Relaxed structures from a DFT study of these cases:
- a 2-atom Ta cluster on bare ZrN(100)
- a single Ta adatom on bare ZrN(100)
- a 3-atom Ta cluster on bare ZrN(100)
- a 4-atom Ta cluster on bare ZrN(100)
- a 5-atom Ta cluster on bare ZrN(100)
- a 6-atom Ta cluster on bare ZrN(100)

They can include metastable forms and reference structures, such as a clean host or a free molecule. Learned potentials proposed many of the starting structures, and made any amorphous part.

A slab (N52TaZr52), relaxed in r2SCAN+rVV10 with the first 52 atoms held:
105
Lattice="11.6696 0 0 0 11.6696 0 0 0 25.4" pbc="T T F"
N 0 0 2
Zr 2.244 0.449 2
N 4.488 0.898 2
Zr 6.732 1.346 2
N 8.977 1.795 2
Zr 11.221 2.244 2
N 1.795 2.693 2
Zr 4.04 3.142 2
N 6.284 3.591 2
Zr 8.528 4.04 2
N 10.772 4.488 2
Zr 1.346 4.937 2
N 3.591 5.386 2
Zr 5.835 5.835 2
N 8.079 6.284 2
Zr 10.323 6.732 2
N 0.898 7.181 2
Zr 3.142 7.63 2
N 5.386 8.079 2
Zr 7.63 8.528 2
N 9.874 8.977 2
Zr 0.449 9.425 2
N 2.693 9.874 2
Zr 4.937 10.323 2
N 7.181 10.772 2
Zr 9.425 11.221 2
Zr 0 0 4.289
N 2.244 0.449 4.289
Zr 4.488 0.898 4.289
N 6.732 1.346 4.289
Zr 8.977 1.795 4.289
N 11.221 2.244 4.289
Zr 1.795 2.693 4.289
N 4.04 3.142 4.289
Zr 6.284 3.591 4.289
N 8.528 4.04 4.289
Zr 10.772 4.488 4.289
N 1.346 4.937 4.289
Zr 3.591 5.386 4.289
N 5.835 5.835 4.289
Zr 8.079 6.284 4.289
N 10.323 6.732 4.289
Zr 0.898 7.181 4.289
N 3.142 7.63 4.289
Zr 5.386 8.079 4.289
N 7.63 8.528 4.289
Zr 9.874 8.977 4.289
N 0.449 9.425 4.289
Zr 2.693 9.874 4.289
N 4.937 10.323 4.289
Zr 7.181 10.772 4.289
N 9.425 11.221 4.289
N 0 0.009 6.61
Zr 2.246 0.449 6.574
N 4.497 0.897 6.61
Zr 6.745 1.365 6.569
N 8.977 1.793 6.628
Zr 11.203 2.256 6.569
N 1.794 2.689 6.614
Zr 4.055 3.148 6.583
N 6.282 3.59 6.627
N 10.774 4.489 6.628
Zr 1.331 4.931 6.583
N 3.593 5.39 6.614
Zr 5.853 5.823 6.569
N 8.078 6.286 6.628
Zr 10.311 6.714 6.569
N 0.889 7.182 6.61
Zr 3.14 7.63 6.574
N 5.386 8.07 6.61
Zr 7.637 8.512 6.583
N 9.878 8.975 6.614
Zr 0.449 9.427 6.574
N 2.693 9.874 6.591
Zr 4.937 10.322 6.574
N 7.177 10.774 6.614
Zr 9.419 11.236 6.583
Zr 8.528 4.04 6.663
Zr 4.476 0.875 8.772
N 6.701 1.296 8.837
N 11.271 2.212 8.832
Zr 1.808 2.682 8.776
N 8.528 4.04 8.788
Zr 3.578 5.397 8.776
N 5.784 5.866 8.833
N 10.354 6.783 8.837
Zr 0.91 7.204 8.772
Zr 5.364 8.091 8.772
Zr 9.885 8.989 8.776
Zr 2.693 9.874 8.766
Zr 7.171 10.759 8.776
Zr 0.022 11.657 8.772
N 2.239 0.453 8.925
Zr 8.983 1.771 8.906
N 4.035 3.142 8.933
Zr 6.259 3.585 8.906
Zr 10.797 4.494 8.907
N 1.351 4.937 8.933
Zr 8.073 6.308 8.906
N 3.147 7.626 8.925
N 7.63 8.533 8.933
N 0.445 9.421 8.925
N 4.941 10.328 8.925
N 9.426 11.216 8.933
Ta 8.527 4.039 10.733

A slab (N52TaZr52), relaxed in RPBE with the first 52 atoms held:
105
Lattice="11.6696 0 0 0 11.6696 0 0 0 25.4" pbc="T T F"
N 0 0 2
Zr 2.244 0.449 2
N 4.488 0.898 2
Zr 6.732 1.346 2
N 8.977 1.795 2
Zr 11.221 2.244 2
N 1.795 2.693 2
Zr 4.04 3.142 2
N 6.284 3.591 2
Zr 8.528 4.04 2
N 10.772 4.488 2
Zr 1.346 4.937 2
N 3.591 5.386 2
Zr 5.835 5.835 2
N 8.079 6.284 2
Zr 10.323 6.732 2
N 0.898 7.181 2
Zr 3.142 7.63 2
N 5.386 8.079 2
Zr 7.63 8.528 2
N 9.874 8.977 2
Zr 0.449 9.425 2
N 2.693 9.874 2
Zr 4.937 10.323 2
N 7.181 10.772 2
Zr 9.425 11.221 2
Zr 0 0 4.289
N 2.244 0.449 4.289
Zr 4.488 0.898 4.289
N 6.732 1.346 4.289
Zr 8.977 1.795 4.289
N 11.221 2.244 4.289
Zr 1.795 2.693 4.289
N 4.04 3.142 4.289
Zr 6.284 3.591 4.289
N 8.528 4.04 4.289
Zr 10.772 4.488 4.289
N 1.346 4.937 4.289
Zr 3.591 5.386 4.289
N 5.835 5.835 4.289
Zr 8.079 6.284 4.289
N 10.323 6.732 4.289
Zr 0.898 7.181 4.289
N 3.142 7.63 4.289
Zr 5.386 8.079 4.289
N 7.63 8.528 4.289
Zr 9.874 8.977 4.289
N 0.449 9.425 4.289
Zr 2.693 9.874 4.289
N 4.937 10.323 4.289
Zr 7.181 10.772 4.289
N 9.425 11.221 4.289
N 0.001 0.007 6.638
Zr 2.245 0.449 6.612
N 4.495 0.897 6.638
Zr 6.742 1.362 6.611
Zr 11.206 2.254 6.611
N 1.795 2.69 6.642
Zr 4.054 3.147 6.623
Zr 1.332 4.932 6.623
N 3.591 5.389 6.642
Zr 5.85 5.825 6.611
Zr 10.313 6.717 6.611
N 0.89 7.182 6.638
Zr 3.141 7.63 6.612
N 5.385 8.072 6.638
Zr 7.635 8.513 6.623
N 9.877 8.976 6.642
Zr 0.449 9.426 6.612
N 2.693 9.874 6.623
Zr 4.937 10.322 6.612
N 7.179 10.773 6.642
Zr 9.42 11.235 6.623
N 8.977 1.794 6.656
N 6.283 3.59 6.656
Zr 8.528 4.04 6.704
N 10.773 4.489 6.656
N 8.078 6.285 6.656
Zr 4.478 0.876 8.827
Zr 1.809 2.681 8.832
Zr 3.577 5.398 8.832
Zr 0.908 7.203 8.827
Zr 5.364 8.09 8.827
Zr 9.886 8.99 8.832
Zr 2.693 9.874 8.823
Zr 7.17 10.759 8.832
Zr 0.022 11.659 8.827
N 6.702 1.299 8.924
N 11.269 2.214 8.924
N 8.528 4.04 8.861
N 5.787 5.865 8.924
N 10.353 6.78 8.923
N 2.241 0.45 9.003
Zr 8.986 1.753 8.954
N 4.033 3.141 9.02
Zr 6.242 3.581 8.954
Zr 10.814 4.498 8.954
N 1.353 4.938 9.02
Zr 8.069 6.326 8.954
N 3.145 7.629 9.004
N 7.629 8.534 9.02
N 0.448 9.422 9.003
N 4.938 10.327 9.003
N 9.426 11.214 9.02
Ta 8.527 4.039 10.807

A slab (N52TaZr52), relaxed in PBEsol with the first 52 atoms held:
105
Lattice="11.6696 0 0 0 11.6696 0 0 0 25.4" pbc="T T F"
N 0 0 2
Zr 2.244 0.449 2
N 4.488 0.898 2
Zr 6.732 1.346 2
N 8.977 1.795 2
Zr 11.221 2.244 2
N 1.795 2.693 2
Zr 4.04 3.142 2
N 6.284 3.591 2
Zr 8.528 4.04 2
N 10.772 4.488 2
Zr 1.346 4.937 2
N 3.591 5.386 2
Zr 5.835 5.835 2
N 8.079 6.284 2
Zr 10.323 6.732 2
N 0.898 7.181 2
Zr 3.142 7.63 2
N 5.386 8.079 2
Zr 7.63 8.528 2
N 9.874 8.977 2
Zr 0.449 9.425 2
N 2.693 9.874 2
Zr 4.937 10.323 2
N 7.181 10.772 2
Zr 9.425 11.221 2
Zr 0 0 4.289
N 2.244 0.449 4.289
Zr 4.488 0.898 4.289
N 6.732 1.346 4.289
Zr 8.977 1.795 4.289
N 11.221 2.244 4.289
Zr 1.795 2.693 4.289
N 4.04 3.142 4.289
Zr 6.284 3.591 4.289
N 8.528 4.04 4.289
Zr 10.772 4.488 4.289
N 1.346 4.937 4.289
Zr 3.591 5.386 4.289
N 5.835 5.835 4.289
Zr 8.079 6.284 4.289
N 10.323 6.732 4.289
Zr 0.898 7.181 4.289
N 3.142 7.63 4.289
Zr 5.386 8.079 4.289
N 7.63 8.528 4.289
Zr 9.874 8.977 4.289
N 0.449 9.425 4.289
Zr 2.693 9.874 4.289
N 4.937 10.323 4.289
Zr 7.181 10.772 4.289
N 9.425 11.221 4.289
Zr 2.245 0.449 6.55
Zr 3.141 7.63 6.55
Zr 0.449 9.426 6.55
Zr 4.937 10.322 6.55
N 0.001 0.006 6.582
N 4.494 0.897 6.582
Zr 6.743 1.364 6.553
N 8.977 1.793 6.591
Zr 11.203 2.255 6.553
N 1.795 2.69 6.584
Zr 4.056 3.148 6.562
N 6.281 3.59 6.591
Zr 8.528 4.04 6.619
N 10.775 4.489 6.591
Zr 1.331 4.931 6.562
N 3.591 5.389 6.584
Zr 5.853 5.824 6.553
N 8.079 6.286 6.591
Zr 10.312 6.715 6.553
N 0.892 7.182 6.582
N 5.385 8.073 6.582
Zr 7.636 8.512 6.562
N 9.877 8.976 6.584
N 2.693 9.874 6.568
N 7.178 10.772 6.584
Zr 9.42 11.237 6.562
Zr 4.481 0.878 8.726
Zr 1.806 2.682 8.729
N 8.528 4.04 8.748
Zr 3.579 5.397 8.729
Zr 0.905 7.201 8.726
Zr 5.366 8.087 8.726
Zr 9.885 8.988 8.729
Zr 2.693 9.874 8.72
Zr 7.17 10.761 8.729
Zr 0.02 11.662 8.726
N 6.701 1.296 8.821
Zr 8.985 1.755 8.833
N 11.271 2.212 8.821
Zr 6.243 3.583 8.833
Zr 10.812 4.497 8.833
N 5.785 5.867 8.821
Zr 8.071 6.324 8.833
N 10.355 6.783 8.821
N 2.241 0.449 8.88
N 4.032 3.141 8.894
N 1.354 4.939 8.895
N 3.145 7.63 8.88
N 7.629 8.535 8.895
N 0.449 9.423 8.88
N 4.937 10.326 8.88
N 9.427 11.214 8.895
Ta 8.528 4.04 10.652

A slab (N52Ta2Zr52, net moment 0.9 μB), relaxed in r2SCAN+rVV10 with the first 52 atoms held:
106
Lattice="11.6696 0 0 0 11.6696 0 0 0 25.4" pbc="T T F"
N 0 0 2
Zr 2.244 0.449 2
N 4.488 0.898 2
Zr 6.732 1.346 2
N 8.977 1.795 2
Zr 11.221 2.244 2
N 1.795 2.693 2
Zr 4.04 3.142 2
N 6.284 3.591 2
Zr 8.528 4.04 2
N 10.772 4.488 2
Zr 1.346 4.937 2
N 3.591 5.386 2
Zr 5.835 5.835 2
N 8.079 6.284 2
Zr 10.323 6.732 2
N 0.898 7.181 2
Zr 3.142 7.63 2
N 5.386 8.079 2
Zr 7.63 8.528 2
N 9.874 8.977 2
Zr 0.449 9.425 2
N 2.693 9.874 2
Zr 4.937 10.323 2
N 7.181 10.772 2
Zr 9.425 11.221 2
Zr 0 0 4.289
N 2.244 0.449 4.289
Zr 4.488 0.898 4.289
N 6.732 1.346 4.289
Zr 8.977 1.795 4.289
N 11.221 2.244 4.289
Zr 1.795 2.693 4.289
N 4.04 3.142 4.289
Zr 6.284 3.591 4.289
N 8.528 4.04 4.289
Zr 10.772 4.488 4.289
N 1.346 4.937 4.289
Zr 3.591 5.386 4.289
N 5.835 5.835 4.289
Zr 8.079 6.284 4.289
N 10.323 6.732 4.289
Zr 0.898 7.181 4.289
N 3.142 7.63 4.289
Zr 5.386 8.079 4.289
N 7.63 8.528 4.289
Zr 9.874 8.977 4.289
N 0.449 9.425 4.289
Zr 2.693 9.874 4.289
N 4.937 10.323 4.289
Zr 7.181 10.772 4.289
N 9.425 11.221 4.289
N 11.666 0.011 6.602
Zr 2.234 0.441 6.568
N 4.488 0.89 6.61
Zr 6.739 1.357 6.558
N 8.969 1.809 6.648
Zr 11.201 2.255 6.569
N 1.789 2.688 6.612
Zr 4.039 3.154 6.559
N 6.273 3.581 6.592
N 10.771 4.492 6.648
Zr 1.347 4.937 6.595
N 3.592 5.383 6.648
N 8.089 6.293 6.592
Zr 10.323 6.721 6.559
N 0.904 7.186 6.612
Zr 3.162 7.619 6.569
N 5.394 8.066 6.648
Zr 7.623 8.517 6.559
N 9.875 8.984 6.61
Zr 0.459 9.434 6.568
N 2.696 9.863 6.602
Zr 4.936 10.294 6.579
N 7.181 10.772 6.607
Zr 9.426 11.25 6.579
Zr 8.52 4.046 6.674
Zr 5.843 5.828 6.675
Zr 0.009 0.004 8.772
Zr 4.454 0.838 8.765
N 6.691 1.29 8.843
Zr 1.792 2.674 8.775
N 3.995 3.076 8.845
N 10.367 6.798 8.845
Zr 0.901 7.2 8.775
N 7.671 8.584 8.843
Zr 9.909 9.037 8.765
Zr 2.684 9.87 8.772
Zr 7.181 10.772 8.77
N 2.232 0.441 8.92
Zr 8.979 1.765 8.877
N 11.219 2.242 8.877
Zr 6.194 3.467 8.866
N 8.501 4.059 8.855
Zr 10.814 4.5 8.878
Zr 3.548 5.374 8.878
N 5.861 5.815 8.854
Zr 8.169 6.407 8.867
N 3.144 7.632 8.877
Zr 5.384 8.109 8.877
N 0.461 9.434 8.92
N 4.938 10.306 8.937
N 9.425 11.238 8.937
N 1.347 4.937 8.955
Ta 8.211 4.251 10.839
Ta 6.151 5.623 10.839

A slab (N52Ta2Zr52, net moment 0.4 μB), relaxed in RPBE with the first 52 atoms held:
106
Lattice="11.6696 0 0 0 11.6696 0 0 0 25.4" pbc="T T F"
N 0 0 2
Zr 2.244 0.449 2
N 4.488 0.898 2
Zr 6.732 1.346 2
N 8.977 1.795 2
Zr 11.221 2.244 2
N 1.795 2.693 2
Zr 4.04 3.142 2
N 6.284 3.591 2
Zr 8.528 4.04 2
N 10.772 4.488 2
Zr 1.346 4.937 2
N 3.591 5.386 2
Zr 5.835 5.835 2
N 8.079 6.284 2
Zr 10.323 6.732 2
N 0.898 7.181 2
Zr 3.142 7.63 2
N 5.386 8.079 2
Zr 7.63 8.528 2
N 9.874 8.977 2
Zr 0.449 9.425 2
N 2.693 9.874 2
Zr 4.937 10.323 2
N 7.181 10.772 2
Zr 9.425 11.221 2
Zr 0 0 4.289
N 2.244 0.449 4.289
Zr 4.488 0.898 4.289
N 6.732 1.346 4.289
Zr 8.977 1.795 4.289
N 11.221 2.244 4.289
Zr 1.795 2.693 4.289
N 4.04 3.142 4.289
Zr 6.284 3.591 4.289
N 8.528 4.04 4.289
Zr 10.772 4.488 4.289
N 1.346 4.937 4.289
Zr 3.591 5.386 4.289
N 5.835 5.835 4.289
Zr 8.079 6.284 4.289
N 10.323 6.732 4.289
Zr 0.898 7.181 4.289
N 3.142 7.63 4.289
Zr 5.386 8.079 4.289
N 7.63 8.528 4.289
Zr 9.874 8.977 4.289
N 0.449 9.425 4.289
Zr 2.693 9.874 4.289
N 4.937 10.323 4.289
Zr 7.181 10.772 4.289
N 9.425 11.221 4.289
N 11.667 0.009 6.628
Zr 2.234 0.442 6.606
N 4.487 0.891 6.636
Zr 6.738 1.355 6.598
Zr 11.204 2.253 6.611
N 1.79 2.689 6.637
Zr 4.04 3.151 6.598
N 6.275 3.584 6.631
Zr 1.347 4.937 6.636
N 8.088 6.291 6.631
Zr 10.323 6.723 6.599
N 0.903 7.185 6.637
Zr 3.159 7.621 6.611
Zr 7.625 8.519 6.598
N 9.876 8.984 6.636
Zr 0.459 9.432 6.606
N 2.696 9.865 6.628
Zr 4.936 10.297 6.62
N 7.181 10.772 6.634
Zr 9.427 11.247 6.62
N 8.97 1.808 6.672
Zr 8.519 4.046 6.719
N 10.769 4.492 6.674
N 3.593 5.383 6.674
Zr 5.844 5.829 6.72
N 5.393 8.066 6.672
Zr 0.011 0.004 8.827
Zr 4.455 0.84 8.819
Zr 1.792 2.673 8.828
Zr 0.901 7.202 8.828
Zr 9.907 9.034 8.819
Zr 2.683 9.87 8.827
Zr 7.181 10.772 8.823
N 6.694 1.295 8.928
Zr 8.984 1.755 8.922
N 3.999 3.082 8.929
Zr 6.196 3.469 8.929
N 8.504 4.058 8.94
Zr 10.825 4.499 8.924
Zr 3.538 5.376 8.924
N 5.859 5.816 8.94
Zr 8.166 6.405 8.929
N 10.363 6.793 8.929
Zr 5.378 8.12 8.922
N 7.668 8.579 8.928
N 2.233 0.441 8.999
N 11.219 2.24 8.966
N 1.347 4.937 9.04
N 3.143 7.634 8.966
N 0.46 9.434 8.999
N 4.937 10.311 9.019
N 9.426 11.233 9.019
Ta 8.219 4.246 10.944
Ta 6.144 5.628 10.944

A slab (N52Ta2Zr52), relaxed in PBEsol with the first 52 atoms held:
106
Lattice="11.6696 0 0 0 11.6696 0 0 0 25.4" pbc="T T F"
N 0 0 2
Zr 2.244 0.449 2
N 4.488 0.898 2
Zr 6.732 1.346 2
N 8.977 1.795 2
Zr 11.221 2.244 2
N 1.795 2.693 2
Zr 4.04 3.142 2
N 6.284 3.591 2
Zr 8.528 4.04 2
N 10.772 4.488 2
Zr 1.346 4.937 2
N 3.591 5.386 2
Zr 5.835 5.835 2
N 8.079 6.284 2
Zr 10.323 6.732 2
N 0.898 7.181 2
Zr 3.142 7.63 2
N 5.386 8.079 2
Zr 7.63 8.528 2
N 9.874 8.977 2
Zr 0.449 9.425 2
N 2.693 9.874 2
Zr 4.937 10.323 2
N 7.181 10.772 2
Zr 9.425 11.221 2
Zr 0 0 4.289
N 2.244 0.449 4.289
Zr 4.488 0.898 4.289
N 6.732 1.346 4.289
Zr 8.977 1.795 4.289
N 11.221 2.244 4.289
Zr 1.795 2.693 4.289
N 4.04 3.142 4.289
Zr 6.284 3.591 4.289
N 8.528 4.04 4.289
Zr 10.772 4.488 4.289
N 1.346 4.937 4.289
Zr 3.591 5.386 4.289
N 5.835 5.835 4.289
Zr 8.079 6.284 4.289
N 10.323 6.732 4.289
Zr 0.898 7.181 4.289
N 3.142 7.63 4.289
Zr 5.386 8.079 4.289
N 7.63 8.528 4.289
Zr 9.874 8.977 4.289
N 0.449 9.425 4.289
Zr 2.693 9.874 4.289
N 4.937 10.323 4.289
Zr 7.181 10.772 4.289
N 9.425 11.221 4.289
Zr 2.234 0.442 6.543
Zr 6.739 1.356 6.54
Zr 4.04 3.152 6.54
Zr 10.323 6.722 6.54
Zr 7.624 8.519 6.54
Zr 0.459 9.432 6.543
N 11.667 0.007 6.574
N 4.485 0.889 6.58
N 8.97 1.807 6.608
Zr 11.202 2.252 6.551
N 1.79 2.69 6.58
N 6.272 3.581 6.566
Zr 8.517 4.047 6.635
N 10.772 4.491 6.609
Zr 1.347 4.937 6.57
N 3.591 5.383 6.609
Zr 5.846 5.828 6.635
N 8.09 6.293 6.566
N 0.903 7.185 6.58
Zr 3.16 7.622 6.551
N 5.393 8.068 6.608
N 9.877 8.986 6.58
N 2.696 9.867 6.574
Zr 4.937 10.296 6.556
N 7.181 10.772 6.577
Zr 9.426 11.248 6.556
Zr 0.008 0.007 8.725
Zr 4.458 0.842 8.719
Zr 1.792 2.675 8.726
Zr 0.901 7.199 8.726
Zr 9.905 9.032 8.719
Zr 2.685 9.867 8.725
Zr 7.181 10.772 8.723
N 6.693 1.294 8.822
Zr 8.984 1.753 8.802
N 3.998 3.079 8.822
Zr 6.193 3.464 8.808
N 8.499 4.061 8.826
Zr 10.827 4.498 8.804
Zr 3.536 5.376 8.804
N 5.864 5.813 8.826
Zr 8.17 6.41 8.808
N 10.365 6.795 8.822
Zr 5.379 8.122 8.803
N 7.67 8.581 8.822
N 2.233 0.439 8.873
N 11.219 2.24 8.854
N 1.347 4.937 8.908
N 3.144 7.634 8.854
N 0.46 9.435 8.873
N 4.935 10.31 8.892
N 9.428 11.233 8.892
Ta 8.208 4.254 10.779
Ta 6.154 5.62 10.779

A slab (N52Ta3Zr52, net moment 2.6 μB), relaxed in r2SCAN+rVV10 with the first 52 atoms held:
107
Lattice="11.6696 0 0 0 11.6696 0 0 0 25.4" pbc="T T F"
N 0 0 2
Zr 2.244 0.449 2
N 4.488 0.898 2
Zr 6.732 1.346 2
N 8.977 1.795 2
Zr 11.221 2.244 2
N 1.795 2.693 2
Zr 4.04 3.142 2
N 6.284 3.591 2
Zr 8.528 4.04 2
N 10.772 4.488 2
Zr 1.346 4.937 2
N 3.591 5.386 2
Zr 5.835 5.835 2
N 8.079 6.284 2
Zr 10.323 6.732 2
N 0.898 7.181 2
Zr 3.142 7.63 2
N 5.386 8.079 2
Zr 7.63 8.528 2
N 9.874 8.977 2
Zr 0.449 9.425 2
N 2.693 9.874 2
Zr 4.937 10.323 2
N 7.181 10.772 2
Zr 9.425 11.221 2
Zr 0 0 4.289
N 2.244 0.449 4.289
Zr 4.488 0.898 4.289
N 6.732 1.346 4.289
Zr 8.977 1.795 4.289
N 11.221 2.244 4.289
Zr 1.795 2.693 4.289
N 4.04 3.142 4.289
Zr 6.284 3.591 4.289
N 8.528 4.04 4.289
Zr 10.772 4.488 4.289
N 1.346 4.937 4.289
Zr 3.591 5.386 4.289
N 5.835 5.835 4.289
Zr 8.079 6.284 4.289
N 10.323 6.732 4.289
Zr 0.898 7.181 4.289
N 3.142 7.63 4.289
Zr 5.386 8.079 4.289
N 7.63 8.528 4.289
Zr 9.874 8.977 4.289
N 0.449 9.425 4.289
Zr 2.693 9.874 4.289
N 4.937 10.323 4.289
Zr 7.181 10.772 4.289
N 9.425 11.221 4.289
Zr 2.235 0.449 6.534
N 4.476 0.897 6.548
Zr 6.732 1.347 6.64
Zr 11.213 2.251 6.586
N 1.79 2.692 6.638
N 6.287 3.598 6.618
Zr 8.519 4.021 6.563
N 10.774 4.491 6.609
Zr 1.362 4.932 6.565
Zr 5.828 5.837 6.574
N 8.081 6.288 6.617
Zr 10.336 6.729 6.567
N 0.91 7.172 6.607
Zr 3.151 7.624 6.579
Zr 7.622 8.544 6.558
N 9.877 8.979 6.608
Zr 0.469 9.419 6.571
N 2.697 9.87 6.638
N 7.181 10.772 6.617
Zr 9.404 11.23 6.561
N 11.658 11.665 6.612
N 8.971 1.793 6.65
Zr 4.048 3.146 6.664
N 3.596 5.387 6.659
N 5.391 8.078 6.658
Zr 4.942 10.323 6.663
N 2.145 0.424 8.756
Zr 4.332 0.868 8.814
N 6.722 1.347 8.808
Zr 10.773 4.505 8.776
Zr 8.123 6.314 8.768
Zr 0.886 7.172 8.774
Zr 9.916 8.957 8.766
Zr 11.661 11.656 8.774
Zr 9.029 1.81 8.877
Zr 1.726 2.693 8.878
N 4.05 3.145 8.857
Zr 6.343 3.68 8.906
N 8.553 4.067 8.873
N 1.334 4.952 8.872
Zr 3.572 5.408 8.888
N 5.875 5.881 8.876
N 10.337 6.73 8.926
N 3.139 7.605 8.891
Zr 5.402 8.058 8.887
N 7.684 8.509 8.855
N 0.448 9.422 8.937
Zr 2.64 9.846 8.879
N 4.944 10.327 8.857
Zr 7.265 10.715 8.902
N 9.447 11.201 8.867
N 11.21 2.24 8.956
Ta 6.38 1.277 10.816
Ta 4.264 2.829 10.839
Ta 5.03 10.699 10.841

A slab (N52Ta3Zr52, net moment 1.8 μB), relaxed in RPBE with the first 52 atoms held:
107
Lattice="11.6696 0 0 0 11.6696 0 0 0 25.4" pbc="T T F"
N 0 0 2
Zr 2.244 0.449 2
N 4.488 0.898 2
Zr 6.732 1.346 2
N 8.977 1.795 2
Zr 11.221 2.244 2
N 1.795 2.693 2
Zr 4.04 3.142 2
N 6.284 3.591 2
Zr 8.528 4.04 2
N 10.772 4.488 2
Zr 1.346 4.937 2
N 3.591 5.386 2
Zr 5.835 5.835 2
N 8.079 6.284 2
Zr 10.323 6.732 2
N 0.898 7.181 2
Zr 3.142 7.63 2
N 5.386 8.079 2
Zr 7.63 8.528 2
N 9.874 8.977 2
Zr 0.449 9.425 2
N 2.693 9.874 2
Zr 4.937 10.323 2
N 7.181 10.772 2
Zr 9.425 11.221 2
Zr 0 0 4.289
N 2.244 0.449 4.289
Zr 4.488 0.898 4.289
N 6.732 1.346 4.289
Zr 8.977 1.795 4.289
N 11.221 2.244 4.289
Zr 1.795 2.693 4.289
N 4.04 3.142 4.289
Zr 6.284 3.591 4.289
N 8.528 4.04 4.289
Zr 10.772 4.488 4.289
N 1.346 4.937 4.289
Zr 3.591 5.386 4.289
N 5.835 5.835 4.289
Zr 8.079 6.284 4.289
N 10.323 6.732 4.289
Zr 0.898 7.181 4.289
N 3.142 7.63 4.289
Zr 5.386 8.079 4.289
N 7.63 8.528 4.289
Zr 9.874 8.977 4.289
N 0.449 9.425 4.289
Zr 2.693 9.874 4.289
N 4.937 10.323 4.289
Zr 7.181 10.772 4.289
N 9.425 11.221 4.289
Zr 2.237 0.449 6.571
N 4.48 0.898 6.582
Zr 11.211 2.25 6.63
Zr 8.52 4.027 6.602
N 10.774 4.49 6.633
Zr 1.359 4.934 6.607
Zr 5.831 5.837 6.615
N 8.082 6.288 6.638
Zr 10.336 6.729 6.605
N 0.908 7.174 6.63
Zr 3.149 7.625 6.622
Zr 7.626 8.541 6.599
N 9.878 8.978 6.631
Zr 0.465 9.419 6.608
Zr 9.406 11.226 6.598
N 11.66 11.666 6.635
Zr 6.732 1.347 6.683
N 8.971 1.794 6.669
N 1.792 2.693 6.667
Zr 4.048 3.145 6.712
N 6.287 3.597 6.657
N 3.596 5.386 6.681
N 5.391 8.079 6.682
N 2.697 9.871 6.667
Zr 4.942 10.325 6.713
N 7.181 10.771 6.657
N 2.149 0.426 8.83
Zr 10.776 4.508 8.829
Zr 8.124 6.312 8.82
Zr 0.889 7.171 8.827
Zr 9.916 8.959 8.818
Zr 11.661 11.655 8.821
Zr 4.344 0.871 8.867
N 6.729 1.348 8.883
Zr 9.044 1.812 8.906
Zr 1.723 2.692 8.925
Zr 3.566 5.423 8.923
Zr 5.405 8.043 8.921
N 7.681 8.509 8.942
Zr 2.635 9.845 8.923
N 11.216 2.242 9.041
N 4.048 3.144 8.952
Zr 6.342 3.685 8.969
N 8.555 4.065 8.956
N 1.337 4.953 8.964
N 5.873 5.876 8.965
N 10.338 6.731 9.002
N 3.141 7.611 8.984
N 0.447 9.423 9.015
N 4.941 10.328 8.952
Zr 7.264 10.709 8.967
N 9.446 11.202 8.95
Ta 6.411 1.285 10.916
Ta 4.261 2.775 10.951
Ta 5.007 10.748 10.954

A slab (N52Ta3Zr52, net moment 0.5 μB), relaxed in PBEsol with the first 52 atoms held:
107
Lattice="11.6696 0 0 0 11.6696 0 0 0 25.4" pbc="T T F"
N 0 0 2
Zr 2.244 0.449 2
N 4.488 0.898 2
Zr 6.732 1.346 2
N 8.977 1.795 2
Zr 11.221 2.244 2
N 1.795 2.693 2
Zr 4.04 3.142 2
N 6.284 3.591 2
Zr 8.528 4.04 2
N 10.772 4.488 2
Zr 1.346 4.937 2
N 3.591 5.386 2
Zr 5.835 5.835 2
N 8.079 6.284 2
Zr 10.323 6.732 2
N 0.898 7.181 2
Zr 3.142 7.63 2
N 5.386 8.079 2
Zr 7.63 8.528 2
N 9.874 8.977 2
Zr 0.449 9.425 2
N 2.693 9.874 2
Zr 4.937 10.323 2
N 7.181 10.772 2
Zr 9.425 11.221 2
Zr 0 0 4.289
N 2.244 0.449 4.289
Zr 4.488 0.898 4.289
N 6.732 1.346 4.289
Zr 8.977 1.795 4.289
N 11.221 2.244 4.289
Zr 1.795 2.693 4.289
N 4.04 3.142 4.289
Zr 6.284 3.591 4.289
N 8.528 4.04 4.289
Zr 10.772 4.488 4.289
N 1.346 4.937 4.289
Zr 3.591 5.386 4.289
N 5.835 5.835 4.289
Zr 8.079 6.284 4.289
N 10.323 6.732 4.289
Zr 0.898 7.181 4.289
N 3.142 7.63 4.289
Zr 5.386 8.079 4.289
N 7.63 8.528 4.289
Zr 9.874 8.977 4.289
N 0.449 9.425 4.289
Zr 2.693 9.874 4.289
N 4.937 10.323 4.289
Zr 7.181 10.772 4.289
N 9.425 11.221 4.289
Zr 2.237 0.449 6.517
N 4.479 0.898 6.521
Zr 8.52 4.026 6.545
Zr 1.36 4.933 6.548
Zr 10.334 6.728 6.542
Zr 7.625 8.542 6.542
Zr 0.465 9.421 6.547
Zr 9.403 11.225 6.542
Zr 6.73 1.347 6.607
N 8.973 1.794 6.606
Zr 11.21 2.249 6.565
N 1.789 2.693 6.604
Zr 4.051 3.144 6.633
N 6.29 3.599 6.591
N 10.774 4.492 6.577
N 3.594 5.389 6.611
Zr 5.831 5.835 6.554
N 8.083 6.288 6.58
N 0.904 7.175 6.575
Zr 3.147 7.628 6.56
N 5.391 8.077 6.611
N 9.879 8.976 6.576
N 2.694 9.871 6.603
Zr 4.945 10.327 6.635
N 7.183 10.77 6.592
N 11.659 11.665 6.578
N 2.144 0.426 8.746
Zr 10.775 4.507 8.727
Zr 8.118 6.312 8.72
Zr 0.893 7.17 8.726
Zr 9.911 8.962 8.719
Zr 11.663 11.657 8.722
Zr 4.333 0.869 8.758
N 6.728 1.348 8.776
Zr 9.045 1.812 8.786
Zr 1.721 2.692 8.805
N 4.051 3.144 8.846
Zr 6.343 3.689 8.846
N 8.556 4.065 8.846
Zr 3.565 5.432 8.797
Zr 5.404 8.034 8.796
N 7.683 8.507 8.835
Zr 2.634 9.847 8.803
N 4.944 10.331 8.847
Zr 7.264 10.704 8.845
N 9.445 11.202 8.841
N 11.215 2.244 8.909
N 1.337 4.955 8.855
N 5.873 5.878 8.854
N 10.339 6.732 8.875
N 3.142 7.612 8.872
N 0.447 9.421 8.886
Ta 6.398 1.282 10.757
Ta 4.285 2.762 10.788
Ta 5.019 10.772 10.791
